crystal, symmetry, method, remark, result
monoclinic Ag₂PdF₈, C2/m, r²SCAN, has imaginary modes, most imaginary phonon frequency -71 cm-1; highest phonon frequency 596 cm-1; highest longitudinal phonon frequency at gamma 596 cm-1
tetragonal Tl₂TeBr₆, P4/mnc, r2SCAN+rVV10, has imaginary modes, most imaginary phonon frequency -15 cm-1; highest phonon frequency 217 cm-1; highest longitudinal phonon frequency at gamma 217 cm-1
tetragonal K₅Nb(CN)₈, I-4, r²SCAN, has imaginary modes, most imaginary phonon frequency -19 cm-1; highest phonon frequency 2151 cm-1
cubic Ba₂Ru₃O₉, I23, r²SCAN, has imaginary modes, most imaginary phonon frequency -177 cm-1
monoclinic Ag₂BiScS₄, P2/m, r²SCAN, has imaginary modes, most imaginary phonon frequency -15 cm-1; highest phonon frequency 303 cm-1; highest longitudinal phonon frequency at gamma 296 cm-1
orthorhombic PbLuCuSe₃, Cmcm, r²SCAN, has imaginary modes, most imaginary phonon frequency -15 cm-1; highest phonon frequency 200 cm-1; highest longitudinal phonon frequency at gamma 197 cm-1
antifluorite K2ReCl6, Fm-3m, r2SCAN+rVV10, has imaginary modes, most imaginary phonon frequency -26 cm-1; highest phonon frequency 359 cm-1
cubic BaLaMgNbO₆, F-43m, r²SCAN, has imaginary modes, most imaginary phonon frequency -200 cm-1; highest phonon frequency 806 cm-1
orthorhombic Ba₃VO₆, Cmc2₁, r²SCAN, has imaginary modes, most imaginary phonon frequency -15 cm-1; highest phonon frequency 847 cm-1
orthorhombic Y₃Si₄, Cmcm, r²SCAN, has imaginary modes, most imaginary phonon frequency -76 cm-1; highest phonon frequency 363 cm-1
Cs2Cu2Si8O19, P21/m, r²SCAN, has imaginary modes, most imaginary phonon frequency -20 cm-1; highest phonon frequency 1241 cm-1; highest longitudinal phonon frequency at gamma 1241 cm-1
trigonal K₃LuV₂O₈, P-3m1, r²SCAN, has imaginary modes, most imaginary phonon frequency -48 cm-1; highest phonon frequency 1011 cm-1; highest longitudinal phonon frequency at gamma 1011 cm-1
Bi2S3, C2/m, r2SCAN+rVV10, has imaginary modes, most imaginary phonon frequency -11 cm-1; highest phonon frequency 295 cm-1; highest longitudinal phonon frequency at gamma 295 cm-1
SrAgRu2O8, C2/m, r²SCAN, has imaginary modes, most imaginary phonon frequency -71 cm-1
Sn2IF3, Cmcm, r²SCAN, has imaginary modes, most imaginary phonon frequency -40 cm-1; highest phonon frequency 421 cm-1; highest longitudinal phonon frequency at gamma 421 cm-1
hexagonal ErAl₃C₃, P6₃/mmc, r²SCAN, has imaginary modes, most imaginary phonon frequency -95 cm-1
trigonal SrGaIrO₆, P312, r²SCAN, has imaginary modes, most imaginary phonon frequency -87 cm-1
monoclinic Au₂B₂Se₃S, C2, r²SCAN, has imaginary modes, most imaginary phonon frequency -24 cm-1; highest phonon frequency 627 cm-1; highest longitudinal phonon frequency at gamma 606 cm-1
monoclinic ZnSbN, Cm, r2SCAN+rVV10, has imaginary modes, most imaginary phonon frequency -50 cm-1; highest phonon frequency 2391 cm-1
KMnO4, Pnma, r²SCAN, has imaginary modes, most imaginary phonon frequency -22 cm-1; highest phonon frequency 1033 cm-1; highest longitudinal phonon frequency at gamma 1033 cm-1
tetragonal YbGa₆, P4/nbm, r²SCAN, has imaginary modes, most imaginary phonon frequency -55 cm-1; highest phonon frequency 278 cm-1
trigonal KSnVCl₆, P312, r2SCAN+U+rVV10, has imaginary modes, most imaginary phonon frequency -48 cm-1; highest phonon frequency 329 cm-1; highest longitudinal phonon frequency at gamma 322 cm-1
trigonal Na₂BaMn(PO₄)₂, P-3m1, r2SCAN+U, has imaginary modes, most imaginary phonon frequency -126 cm-1; highest phonon frequency 1148 cm-1; highest longitudinal phonon frequency at gamma 1142 cm-1
LiScSi₂O₆ clinopyroxene, C2/c, r²SCAN, has imaginary modes, most imaginary phonon frequency -28 cm-1; highest phonon frequency 1166 cm-1; highest longitudinal phonon frequency at gamma 1166 cm-1